Compound & Symmetry & Functional & Result & measured \\
\hline
hexagonal Ca₅Ga₂Al₃Sn & P-6m2 & r2SCAN & CIELAB lightness L* 79; redness (a*) -5; colour coordinate b* 1; C* (CIELAB color) 5 & - \\
KNa2SbF6 & R3 & r2SCAN & m_e* (∥ ab) 1.5 m_0; m_e* along c 0.69 m_0 & - \\
Ba5InSe6 & C2/m & r²SCAN+rVV10 & electron effective mass m_n* (density of states) 4.4 m_0; 300 K effective density of conduction-band states N_C 2.3e+20 cm⁻³; separation between the lowest conduction band and the next one of the same spin 1.02 eV; hole effective mass 9.5 m_0; m_dh* 11 m_0; effective density of states for holes at T = 300 K 9.3e+20 cm⁻³ & - \\
Sc4GaSiN2 & P-6m2 & r2SCAN & orbital-resolved DOS at E_F for Sc 3d (eV⁻¹ per Sc atom) 0.63; orbital-resolved DOS at E_F for Ga 4s (eV⁻¹ per Ga atom) 0.033; orbital-resolved DOS at E_F for Ga 4p (eV⁻¹ per Ga atom) 0.33; orbital-resolved DOS at E_F for Si 3p (eV⁻¹ per Si atom) 0.18; orbital-resolved DOS at E_F for N 2p (eV⁻¹ per N atom) 0.021 & - \\
rhombohedral Co₅AlO₈ & R-3m & r²SCAN+U & AFM–PM transition temperature T_N 41 K; T_ord (mean field) 65 K; paramagnetic Curie–Weiss temperature -65 K; total magnon bandwidth W_mag 16 meV; spin-wave velocity v_sw (maximum) 5.5 km s⁻¹ & Co2.5Al0.5O4 (alloy, spinel, Fd-3m): Néel temperature = 38 K, Curie-Weiss temperature = -40 K \\
monoclinic Ca₂V₃O₈ & C2/m & r²SCAN+U & electron band mass 2.30 m_0 & - \\
orthorhombic Sr₃In₄ & Immm & r2SCAN & real relative permittivity (n² − k²) at 633 nm -4.1; Im(ε) at 633 nm 20 & - \\
tetragonal LaMg₆Sn₂ & P4/mmm & r2SCAN & zz component of the La electric-field-gradient tensor in its principal axis system 4.24 ×10²¹ V/m²; lanthanum electric field gradient (EFG) asymmetry parameter 0.00; magnitude of C_Q(La) 21.1 MHz; highest pure quadrupole resonance frequency of lanthanum 4.53 MHz; zz component of the Sn electric-field-gradient tensor in its principal axis system 15.1 ×10²¹ V/m²; tin electric field gradient (EFG) asymmetry parameter 0.00 & - \\